Simulation summary

NiAs-type magnesium telluride, Te-site Se (Se(Te)), on 1 of 24 sublattice sites
functional: PET-OMat-S (machine-learned potential)
substitutional energy: -0.60 eV